Task: estimate the TPSS result for Hf3ZrN4 (Imm2) (+2% uniaxial strain along [010], other dimensions held).
Answer: density of states N(E) averaged over approximately EF ± 0.2 eV 0.267 states/eV per atom

Q: What does GGA-PBEsol give for cubic SrTiO3 (Pm-3m) (+2% biaxial strain in the (001) plane, other dimensions held)?
A: The calculated band gap is 1.78 eV.
As measured, unstrained SrTiO3 (perovskite, Pm-3m) has a band gap of 3.26 eV.

Q: What does WC give for Ru5Pt (Pmmn) (+1.5% biaxial strain in the (001) plane)?
A: The density of states N(E) averaged over approximately EF ± 0.4 eV is 0.993 states/eV per atom.

Task: estimate the PET-OMat-S (machine-learned potential) result for HfTi6N7 (I4/mmm) (+2% biaxial strain in the (001) plane).
Answer: strain energy Es 13.80 meV atom⁻¹ and ⟨σ∥⟩ (tension positive) 10.55 GPa

Task: estimate the GGA-PBEsol result for Ba2LaTaO6 (Pmm2).
Answer: maximum distance from La to its first-shell neighbors 2.429 Å

Task: estimate the GGA-PBEsol result for ScGaN2 (P4/mmm) (on the lattice of ScInN2).
Answer: elastic stiffness coefficient c44 128.8 GPa

Q: What does GGA-PBE give for K4SnS4 (P-43m) (remark: doubtful)?
A: The hole effective mass mh* harmonically averaged over directions is 5.958 mₑ.

Q: What does GGA-PBE give for ZrTiInN (P-6m2) (-1.5% biaxial strain in the (0001) plane)?
A: The (0001) out-of-plane strain is 1.121 %.

Q: What does GGA-PBEsol give for Sr2TiCoO6 (P4/mmm) (+4.5% uniaxial strain along [001])?
A: The mean atomic volume is 11.4 Å³ per atom.

Task: estimate the GGA-PBEsol result for a sheet of BiSbS3 (remark: doubtful).
Answer: VBM depth below vacuum 6.16 eV

Task: estimate the PBE+rVV10L result for Cu3Au-type La3In.
Answer: min. optical phonon freq. at Γ (imag. as negative) 38.91 cm^-1

Q: What does LDA give for Ru2AsTe (Pmm2)?
A: The mean atomic volume is 17.2 Å³ per atom.